DFT results

According to DFT (PBEsol), Co_Al at the Σ3 (112)[11̄0] STGB in CsCl-type RhAl (1 solute atom per 0.87 nm²) (remark: not checked against measurements) has a segregation energy from a substitutional site in bulk RhAl (negative if bound) (most stable site) of -0.21 eV.